Computed values

At the sX-LDA level, ZrAgCu [I4mm] shows a calculated band gap of 0.0 eV.

According to DFT (LDA), W2Nb [Cmcm] (-1.2% biaxial strain in the (100) plane) has a calculated band gap of 0.0 eV.